Simulation summary

rev-vdW-DF2 predicts that SiCl4 adsorbed on Mo/Si-terminated tetragonal MoSi2(110) has a shortest bond from adsorbate Cl to surface Mo of 2.54 Å, a shortest bond from adsorbate Si to surface Si of 2.45 Å and a longest Cl-Si bond length within the adsorbate of 2.39 Å. rev-vdW-DF2 gives BHCl2 adsorbed on Mo(110) a shortest bond from adsorbate Cl to surface Mo of 2.53 Å, a shortest bond from adsorbate B to surface Mo of 2.30 Å, a shortest bond from adsorbate H to surface Mo of 1.96 Å, a Cl-B bond length within the adsorbate of 1.89 Å and a B-H bond length within the adsorbate of 1.28 Å. r2SCAN+rVV10 predicts that Si(nPr)Cl3 adsorbed on bare β-Mo2N(001) (coverage 0.69 per nm², intact) (remark: the surface is metastable, as it has a lower form; at best metastable, as a reacted form is lower in r2SCAN+rVV10; a bond of the surface opens) has a shortest bond from adsorbate Cl to surface Mo of 2.50 Å, a shortest bond from adsorbate Si to surface N of 1.73 Å, a largest change in Si-Cl bond length on adsorption of 0.359 Å and a largest change in Si-C bond length on adsorption of 0.026 Å.